Calculated properties

| Compound | Space group | System | experiment | Theory | Remark | Result |
|---|---|---|---|---|---|---|
| tin platinum sulfide (SnPtS4) | #10 | - | - | PET-OMat-S+D3(BJ) (machine-learned potential) | without LO-TO splitting | maximum zone-center phonon frequency (no LO-TO splitting) 336 cm^-1 |
| delafossite CuInO2 | R-3m | +1.5% biaxial strain in the (0001) plane | - | PBE0 | - | theoretical E_gap 2.2 eV |
| OsTeSe | #31 | - | - | PBE | - | E_f 0.0 eV per atom |
| alpha-MnTe | P63/mmc | - | a = 4.13, c = 6.73 Å (NiAs type) | PBE | not the ground state; doubtful | lattice constant c 5.917 Å |
| ordered BiSbS1.5Se1.5 | #160 | +1.5% [1-100] uniaxial strain, lateral dimensions fixed | - | revPBE+D3 | - | electron effective mass 0.20 mₑ |
| barium rhenium oxide (BaReO3) | #194 | - | - | PET-OMat-S (machine-learned potential) | without LO-TO splitting | maximum zone-center phonon frequency (no LO-TO splitting) 624 cm^-1 |
| aluminum phosphide (AlP) | #166 | - | AlP (F-43m): Debye temperature = 687 K (300 K) | PBE | - | θ_D from the mean sound velocity 523.8 K |
| GaAl2PAs2 | P3m1 | -1% uniaxial strain along [0001] | - | SevenNet-l3i5 (machine-learned potential) | - | V/N 22 Å3/atom |
| ordered Ge0.75Si0.25 | #187 | -2% [0001] uniaxial strain | - | PET-OMAD-S (machine-learned potential) | without LO-TO splitting | maximum zone-center phonon frequency (no LO-TO splitting) 457 cm^-1 |
| zinc blende InSb | #216 | - | microindentation hardness = 225 kgf/mm², or 2.21 GPa (zinc blende, 20 g load, PMT-3 microhardness tester), longitudinal speed of sound = 3.4 km/s, transverse speed of sound = 1.91 km/s (293 K), Debye temperature = 202 K | PBE | - | H_V (empirical estimate) 2.902 GPa; polycrystalline longitudinal sound velocity 3.404 km s⁻¹; transverse sound velocity v_t of the polycrystalline aggregate 1.890 km s⁻¹; θ_D from the mean sound velocity 188.9 K |
| Pd-Ni-Co-Sn compound PdNiCo2Sn4 | #164 | - | - | vdW-DF-C09 | - | theoretical E_gap 0.0 eV |
| La-Hf-Bi compound LaHf3Bi5 | #189 | under 3 GPa | - | PET-OMat-S (machine-learned potential) | - | V/N 38 Å3/atom |
| SiGe7 | P3m1 | -3% uniaxial strain along [0001] | - | GFN1-xTB (tight binding) | - | strain-induced change in total energy 7.809 meV/atom; applied uniaxial stress (σ > 0 for tension) -3.470 GPa |
| orthorhombic perovskite MgTiO3 | Pnma | - | - | LDA+U | doubtful: it includes the strain energy of another functional's geometry | energy relative to the I4/mcm phase -191.1 meV/atom |
| Pb2RbPBr2 | #187 | - | - | PBE | doubtful: the gap is so narrow that the bands may be inverted | directionally averaged hole effective mass (harmonic mean) 0.457 mₑ |
| K5AgS3 | P-62m | - | - | LDA | - | theoretical E_gap 1.2 eV |
| Mg2OsH6 | Fm-3m | - | - | PW91 | - | theoretical minimum vertical band gap 3.360 eV |
| ordered MoS1.25Se0.75 | #6 | -2.4% (001) biaxial strain | - | GW (G₀W₀@PBE) | - | theoretical minimum vertical band gap 1.368 eV |
| magnesium manganese selenide (MgMnSe2) | #115 | under 1.5 GPa | - | SevenNet-l3i5 (machine-learned potential) | - | V/N 26 Å3/atom |
| palladium nickel silicide (Pd3Ni5Si8) | #8 | +3% [001] uniaxial strain, lateral dimensions fixed | - | PET-OMat-S (machine-learned potential) | - | strain-induced change in total energy 9.103 meV/atom; applied uniaxial stress (σ > 0 for tension) 7.076 GPa |
| ordered Cd0.5Hg0.5Cl0.75I1.25 | #25 | +3% (001) biaxial strain | - | PBE+D3(BJ) | - | V/N 35 Å3/atom |
| cobalt nickel germanide (Co2NiGe6) | #164 | - | - | LDA | - | theoretical E_gap 0.0 eV |
| HfSiC2 | P3m1 | -1.5% biaxial strain in the (11-20) plane, other dimensions held | - | PBE | - | theoretical E_gap 0.9 eV |
| SnPb2S2Te | #107 | - | - | PET-OMAD-S (machine-learned potential) | - | E_f -0.4 eV per atom |